DFT-LDA gives the (11-20) surface of MgCd2S2Te in P3m1 (10.6 Å film) an ionisation energy of 5.5 eV.

r²SCAN predicts that the (010) surface of Cu2SiSe3 in Cc (17.4 Å film) has an ionisation energy of 5.2 eV.